We ran PBE on YScIn2AlN5 (space group Imm2) (remark: doubtful: the cell and its end members may not have kept one structure) and found that its energy of mixing from Sc2In2AlN5 and Y2In2AlN5 in the Imm2 structure is -0.655 meV/atom.